Au2 Rh1 Zn1 (space group P4/mmm, tetragonal)
functional: r2SCAN
absorption cross section per unit volume of a small sphere in water from 400 to 700 nm: 16 μm²/μm³
absorption cross section per unit volume of a small sphere in water from 700 to 1350 nm: 6.0 μm²/μm³

Sc2TiP3 (space group C2/m)
functional: r2SCAN
absorption cross section per unit volume of a small sphere in water from 400 to 700 nm: 13 μm²/μm³
absorption cross section per unit volume of a small sphere in water from 700 to 1350 nm: 8.4 μm²/μm³

Ca4La2Bi3O2 (space group I4/mmm)
functional: r2SCAN+rVV10
absorption cross section per unit volume of a small sphere in water from 400 to 700 nm: 9.0 μm²/μm³
absorption cross section per unit volume of a small sphere in water from 700 to 1350 nm: 2.1 μm²/μm³

CuP (space group Cmcm)
functional: r2SCAN
absorption cross section per unit volume of a small sphere in water from 400 to 700 nm: 17 μm²/μm³
absorption cross section per unit volume of a small sphere in water from 700 to 1350 nm: 13 μm²/μm³